With DFT (r2SCAN), we obtain for the point defect Ge_P in ordered AlP0.25As0.5Sb0.25 (P-42m, No. 111) (sublattice concentration 1/4) a unit cell dimension a of 5.768 Å, a cell parameter along the c axis of 5.773 Å, an average distance from the dopant site to its 4 nearest neighbors of 2.472 Å and an atomic volume change ΔΩ/Ω0 of 0.915 %.

With DFT (LDA), we obtain for CuPt-ordered In0.5Ga0.5Sb a cell volume per atom of 30.4 Å³/atom.

With DFT (r2SCAN), we obtain for a neutral C vacancy (site 1 of 4) in GeSi9C4 (Cm) (42-atom cell, from the pure elements) a defect formation enthalpy ΔHf of 1.69 eV.

Calculations on ordered Sn0.25Si1.25Ge0.5C (P3m1, No. 156) with GFN1-xTB (tight binding) yield a mean density of states in a window of roughly ±0.4 eV centred on EF of 0.088 states/eV per atom.